First-principles data

rhombohedral ordered MgTe0.5S0.5 (R3m), conduction electrons | r2SCAN + SOC | maximum power factor divided by relaxation time at 600 K with a Seebeck coefficient magnitude of at least 100 μV/K 5.8 ×10¹⁰ W/(m K² s) | maximum power factor divided by relaxation time at 900 K with a Seebeck coefficient magnitude of at least 100 μV/K 14 ×10¹⁰ W/(m K² s)